Task: estimate the PET-OMAD-S (machine-learned potential) result for CuIn4AlTe8 (P-42m, No. 111).
Answer: formation enthalpy -0.27 eV/atom

Q: What does r²SCAN give for InAl4Sb3As2 (R3m)?
A: The formation enthalpy is -0.34 eV/atom.

Task: estimate the HSE06 result for YHfCu4Al2 (P-6m2).
Answer: formation enthalpy -0.37 eV/atom

Task: estimate the PET-OMAD-S (machine-learned potential) result for ordered PbS0.2Se0.6Te0.2 (I4mm, No. 107).
Answer: formation enthalpy -0.48 eV/atom

Q: What does PBEsol give for In2AlBAs4 (Amm2, No. 38)?
A: The formation enthalpy is -0.02 eV/atom.

Q: What does WC give for SrVF6 (R-3m, No. 166) (remark: doubtful: it includes the strain energy of another functional's geometry)?
A: The formation enthalpy is -3.22 eV/atom.

Task: estimate the PBEsol result for Au2AgSn2 (P-3m1).
Answer: formation enthalpy -0.12 eV/atom

Q: What does HSE06 give for Sb3AlNAs3 (Cm, No. 8) (remark: doubtful: it relaxed to a cell whose proportions differ from the given one's by over 8%)?
A: The formation enthalpy is 0.13 eV/atom.

Task: estimate the PBEsol result for BaBeSiO4 (Cm).
Answer: formation enthalpy -3.01 eV/atom

Task: estimate the LDA result for K2BaSrI6 (C2/m) (remark: doubtful: it includes the strain energy of another functional's geometry).
Answer: formation enthalpy -1.92 eV/atom

Task: estimate the r²SCAN result for BSiSbN4 (R3).
Answer: formation enthalpy -0.41 eV/atom

Task: estimate the HSE06 result for ordered Mg0.25Zn0.75Se (R3m, No. 160).
Answer: formation enthalpy -1.00 eV/atom